Simulation summary

a search for hops corrected in HSE06 (with a learned potential, which alone relaxed some or all structures) predicts that nickel(II) tungstate (NiWO4) in #13 (ion: Li, by: interstitial, directions: 1) (remark: here with no correction for the supercell's size) has a HSE06-calculated migration energy E_m of Li_i along the easiest route of 0.896 eV.
HSE06 (on a learned potential's structures, which DFT didn't relax again where its forces were small, with any size correction from that potential's own relaxations, and in HSE06's lattice) gives ordered Ge0.5Si0.5O2 in #152 (ion: Li, by: interstitial, directions: 1) a HSE06-calculated migration energy E_m of Li_i along the easiest route of 0.193 eV.
HSE06 (on a learned potential's structures, which DFT didn't relax again where its forces were small, with any size correction from that potential's own relaxations, and in HSE06's lattice) gives Mg2AsN3 in #36 (ion: Li, by: interstitial, directions: 1) a HSE06-calculated migration energy E_m of Li_i along the easiest route of 0.87 eV.
a search for hops corrected in HSE06 (with a learned potential, which alone relaxed some or all structures) gives β-NaFeO2-type zinc germanium nitride (ion: Li, by: interstitial, directions: 1) a HSE06-calculated migration energy E_m of Li_i along the easiest route of 1.006 eV.
HSE06 (on a learned potential's structures, which DFT didn't relax again where its forces were small, with any size correction from that potential's own relaxations, and in HSE06's lattice) predicts that zircon scandium vanadate (ion: Li, by: interstitial, directions: 1) has a HSE06-calculated migration energy E_m of Li_i along the easiest route of 0.013 eV.
HSE06 (on a learned potential's structures, which DFT didn't relax again where its forces were small, with any size correction from that potential's own relaxations, and in HSE06's lattice) predicts that La2Pd2O5 in #84 (ion: Li, by: interstitial, directions: 1) has a HSE06-calculated migration energy E_m of Li_i along the easiest route of 2.439 eV.
a search for hops corrected in HSE06 (with a learned potential, which alone relaxed some or all structures) gives GaGeO3 in #162 (ion: Li, by: interstitial, directions: 1) a HSE06-calculated migration energy E_m of Li_i along the easiest route of 0.32 eV.
HSE06 (on a learned potential's structures, which DFT didn't relax again where its forces were small, with any size correction from that potential's own relaxations, and in HSE06's lattice) gives Gd2HfO5 in #63 (ion: Li, by: interstitial, directions: 1) a HSE06-calculated migration energy E_m of Li_i along the easiest route of 0.905 eV.